Simulation summary

Si3N4(0001) (β phase) covered by NH2 at 6.0 per nm² and NH at 6.0 per nm², etch step (*N)2GeF2 + HF(g) → (*N)GeF3···*NH (HF adding across the Ge-N back bond; once the site has reacted with 1 HF; Ge in place of the reacting Si atom; the site also has a dative bond to *NH2), 1.50 nm² cell
functional: r2SCAN+rVV10
TS Bader partial charge on the reacting Ge atom: 2.45 e
TS Bader partial charge on the reacting N atom: -2.05 e
TS Bader partial charge on the reacting F atom: -0.78 e
TS Bader partial charge on the reacting H atom: 0.57 e

hydroxylated (101) face of α-cristobalite (SiO2) bearing 4.9 Q³ silanols per nm², etch step (*O)GeF3 + HF(g) → *OH + GeF4(g) (HF breaking the last Ge-O back bond; once the site has reacted with 2 HF; Ge in place of the reacting Si atom; the site also has a dative bond to *OH), 1.63 nm² cell
functional: r2SCAN+rVV10
remark: the reference surface relaxed to a lower form; the saddle covers only part of the step; charges from the smooth valence density
net atomic charge of the reacting Ge in the TS from Bader analysis: 2.71 e
net atomic charge of the reacting F in the TS from Bader analysis: -0.75 e
net atomic charge of the reacting H in the TS from Bader analysis: 0.71 e

amorphous Al2O3 with 7.2 OH/nm², reaction O-H* + GeH4 → O-GeH3* + H2, 1.11 nm² cell
functional: r2SCAN+rVV10
remark: one patch of a glass that a learned potential made; other bonds change too; the slab has a lower form
partial charge of the reacting Ge atom at the transition state from Bader analysis: 1.60 e